Compound  Theory  Remark  log10 k_fwd (s⁻¹) at 200 °C  log10 k_fwd (s⁻¹) at 300 °C  log10 k_fwd (s⁻¹) at 400 °C  log10 of the backward rate constant in site⁻¹ s⁻¹ at 300 °C and unit coverages  Base-10 logarithm of the reactive sticking coefficient at 300 °C
SiF3CH3* dissociation to SiF2CH3* + F* at the (0001) surface of ruthenium  harmonic transition-state theory on r2SCAN+rVV10//rev-vdW-DF2  the same calculation in rev-vdW-DF2 missed its lab check on barriers; DFT didn't follow the whole path  8.3  8.8  9.2  10.0  -2.9
N2H4* → 2 NH2* on Mo(321)  harmonic transition-state theory on r2SCAN+rVV10//rev-vdW-DF2  the same calculation in rev-vdW-DF2 missed its lab check on barriers  12.0  12.3  12.5  -21.3  0.0